Calculated properties

C diffusion along the Σ5(310)[001] STGB in fcc Rh
functional: RPBE
remark: the same calculation in r2SCAN missed its lab check
diffusion barrier of interstitial C along [001]: 0.71 eV
diffusion barrier of interstitial C along [13̄0]: 0.88 eV

Ta at the (112̄3)[11̄00] symmetric tilt boundary in hexagonal close-packed Ru, Ru-site substitution, solute areal density 1.21 nm⁻²
functional: LAK + Landauer transport
remark: the same calculation in r2SCAN missed its lab check on pure metals' clean boundaries; may not be converged
solute-induced increase in specific grain boundary resistance: 0.004 fΩ m²
area-specific resistance: 0.661 fΩ m²
electron reflection coefficient R (mean): 53.6 %
Landauer G/A: 0.8113 ×10¹⁵ S/m²

reaction HF + Si(OH)(SiH₃)₃ → SiF(OH)(SiH₃)₂ + SiH₄ in aqueous solution, 1 molar in pure water, molecules treated as undissociated, explicit solvent omitted
functional: ωB97M-V/C-PCM//B3LYP-D4
remark: checked against only a few measurements
free energy of reaction ΔG_r (T = 25 °C): -134.7 kJ mol⁻¹

amorphous GaZnO_x (Ga/Zn = 5/1), O atom (bonded to 3 Ga; 3.74 Å from the defect) at interstitial H (charge -1; as a hydroxyl; nearest metals Ga at 2.4 Å, Ga at 2.6 Å, Ga at 2.6 Å, Ga at 2.8 Å and Zn at 2.8 Å)
functional: DFT-r2SCAN
remark: not checked against measurements; a learned potential made the glass; it may ionize in a larger cell; metals trap two of the electrons, and in HSE06 such forms are almost never as stable as charge +1; includes a lasting rearrangement of the glass; without the cell's charged background, about 0.2 eV higher per unit of positive charge; with the core hole its sign may differ
ΔE_B(O 1s, initial state) with respect to the pristine-film O average: 0.34 eV
initial-state chemical shift of the O 1s XPS binding energy from the same atom's defect-free value: 0.06 eV

W(110) (clean surface), reaction MoO2Cl2 → MoCl* + O* + O* + Cl* (in which further bonds part too), lateral cell area: 1.13 nm²
functional: rev-vdW-DF2//r2SCAN+rVV10
remark: r2SCAN+rVV10 missed its lab check on barriers; a higher saddle may lie on the way; a lower path may exist; other bonds change too; the adsorbed molecule has a nearly broken bond
E_a from the adsorbed state: 0.22 eV

monoclinic zirconia
functional: RPBE//rev-vdW-DF2
remark: not checked against measurements
Δ_fG at T = 200 °C, harmonic, referenced to Zr(s) + O₂(g) at p(O₂) = 1 bar: -2.895 eV per atom
Δ_fG at T = 300 °C, harmonic, referenced to Zr(s) + O₂(g) at p(O₂) = 1 bar: -2.830 eV per atom
Δ_fG at T = 400 °C, harmonic, referenced to Zr(s) + O₂(g) at p(O₂) = 1 bar: -2.767 eV per atom

the reaction Pt(cyclo[CCHCHCHCH])* → Pt* + cyclo[CCHCHCHCH]* on Si-terminated PtSi(011) (axes b < a < c)
functional: harmonic transition-state theory on optB88-vdW//rev-vdW-DF2
remark: the same calculation in rev-vdW-DF2 missed its lab check on barriers; the saddle has no imaginary mode on a rigid slab
log10 k_f(200 °C) in s⁻¹: 5.0
log10 k_f(300 °C) in s⁻¹: 6.4
log10 k_f(400 °C) in s⁻¹: 7.4
log10 of the backward rate constant in site⁻¹ s⁻¹ at 300 °C and unit coverages: 10.1

RuAl(110) (clean surface), Si atom (bonded to 2 F, and to 2 Ru of the surface) of intact adsorbed SiF2, adsorbed at an areal density of 1.00/nm²
functional: PBEsol ΔSCF on r2SCAN+rVV10 geometries
remark: not checked against measurements
Si 2p3/2 binding energy shift relative to Si bonded to 2 F in gas-phase SiF₂, with the work function of the adsorbate-free surface added: -5.05 eV

Mo(110) bearing 0.9 terrace F per nm², etch step *MoF + *F → MoF2(g) (the Mo is an adatom, and takes F from the terrace), lateral cell area of 1.12 nm²
functional: r2SCAN+rVV10
zero-point correction to the activation barrier: -0.02 eV

InGaZnO₄ (IGZO) [P2/m, #10], Al replacing Zn adjacent to interstitial O, Ga and Zn ordered in rows, charge 0, spin 1/2, about C1 symmetry, nucleus: Zn with 5 O at 2.00 to 2.22 Å, 2.38 Å from the atom with the most spin
functional: r2SCAN on HSE06 geometries
remark: this charge is never the stable one
eQV_zz/h (⁶⁷Zn): -10.4 MHz
local spin population from Voronoi analysis: 0.015 electrons

gaseous ZrCl3(NEt2)⁻, doublet, anion of: trichloro(diethylamido)zirconium
functional: ωB97X-D3(BJ)
Hirshfeld α − β electron population on the N(CH₂CH₃)₂ ligand: 0.07

(2×1)-reconstructed Si₀.₅Ge₀.₅(100) with each dimer atom capped by one Cl, Si2H6 adsorbed, cell footprint 1.22 nm², gas pressure set to 10 Pa
functional: transition-state theory on rev-vdW-DF2//r2SCAN+rVV10
remark: not checked against measurements; a lower, reacted state exists; one random arrangement of the alloy
lg θ_eq for molecular adsorption at 250 °C, with no reactions considered: -9.2

hydroxylated α-quartz SiO₂(0001) with 9.7 geminal silanols per nm², etch step (*O)2SiF(OH) + HCl(g) → (*O)SiClF(OH) + *OH (HCl breaking the Si-O back bond), lateral cell area of 1.44 nm²
functional: r2SCAN+rVV10
remark: not checked against measurements
energy of adsorption before the reaction step (negative if bound): -0.31 eV
ΔE_rxn (separated reactants → product): 0.73 eV
reaction energy from the separated reactants to the product, at the best site found: 0.23 eV

a-Si₃N₄ with 4.3 NH₂/nm² and 4.3 NH/nm², reaction [C6H5O]* + MoO2Cl2 → Cl* + [C6H5O]MoO2Cl at a full inhibitor layer of phenol (bound by phenol → C6H5O* + H*; 1.7 per nm²), less one molecule per cell,, cell footprint 1.16 nm², gas pressure set to 10 Pa
functional: transition-state theory on r2SCAN+rVV10
remark: not checked against measurements; its edge-sharing tetrahedra may be unusually reactive; one patch of a glass that a learned potential made; the slab has a lower form; with estimated vibrations
log10(r_net / s⁻¹) per site at 250 °C, competing reactions neglected: -8.7
log10(r_net / s⁻¹) per site at 400 °C, competing reactions neglected: -7.1
log10(r_net / s⁻¹) per site at 550 °C, competing reactions neglected: -6.0

H-covered 4H-SiC(0001) with bilayer steps, apart from the reacting sites, reaction SiHCl3(g) → SiHCl2* + Cl* (dissociative adsorption) at two neighbouring atoms of a step's edge (bare C and bare C), 2.62 nm² slab cell
functional: HSE06-D3(BJ)//r2SCAN+rVV10
remark: not checked against measurements
reaction energy ΔE, separated reactants → product: -1.94 eV

In-Ga-Zn oxide (amorphous, 2:3:1 metal atomic ratio), Ga atom (bonded to 5 O; 2.78 Å from the defect) at interstitial H (charge +1; as a hydroxyl; nearest metals Ga at 2.4 Å, Ga at 2.5 Å, Ga at 2.8 Å, Ga at 2.8 Å and In at 3.2 Å)
functional: DFT-r2SCAN
remark: such values missed their lab check; a learned potential made the glass
C_Q(⁷¹Ga): 13.4 MHz
EFG asymmetry parameter η: 0.56